Within DD-r2SCAN + one-dimensional multiphonon theory with HSE06 coupling, substitutional vanadium on the Si site in 3C-carborundum (total magnetization (μB): 1 for q = 0, 2 for q = -1) (remark: other routes probably dominate; depends on where the coupling is taken; such values missed their lab check badly, and real capture can be far faster) is found to have an electron capture cross section by direct multiphonon emission at 300 K for the defect in charge state 0 of 9.7e-21 cm². Be on Ga's site next to a vacancy of O in β-Ga2O3 [C2/m] (on the Ga site with 4 O neighbours at a mean 1.84 Å and the O site with 3 Ga neighbours at a mean 1.91 Å, net spin 1 μB at charge 0 and 0 μB at charge -1, in a metastable form at charge -1) was studied in HSE06 + one-dimensional multiphonon theory (remark: one charge is never the lowest (negative U); the host also self-traps holes; other routes probably dominate; such values missed their lab check badly, and real capture can be far faster), where its direct MPE hole capture cross section at 300 K (initial charge -1) equals 2.4e-21 cm², its direct MPE hole capture cross section at 150 K (initial charge -1) equals 9.7e-23 cm², its direct MPE hole capture cross section at 450 K (initial charge -1) equals 3.6e-20 cm², its C_p (300 K, direct multiphonon capture, defect charge q = -1 before capture) equals 1.4e-14 cm³/s and its thermal activation energy of σ_p near 300 K, hole capture by the defect in charge state -1 equals 0.16 eV. Within DD-r2SCAN + one-dimensional multiphonon theory with HSE06 coupling, substitutional Ir (IrSi) in diamond cubic elemental silicon (total magnetization (μB): 0 for q = +1, 1 for q = 0) (remark: from an extrapolated curve; other routes probably dominate; such values missed their lab check badly, and real capture can be far faster) is found to have an electron capture cross section by direct multiphonon emission at 300 K for the defect in charge state +1 of 2.5e-18 cm² and a direct MPE hole capture cross section at 300 K (initial charge 0) of 6.1e-21 cm².